ωB97X-D3(BJ) gives the gas-phase proton-transfer reaction BBr3 + CH3CH(CH3)OH → BBr2OCH(CH3)2 + HBr a B-O distance (new bond, first product) of 1.33 angstrom, a first-product Mayer bond order for the newly created B–O bond of 1.54, a Hirshfeld partial charge on the B atom of the first product of 0.17 e, a r(H–Br) for the bond formed in the second product of 1.42 angstrom and a Mayer bond order of the new H-Br bond in the second product of 0.99.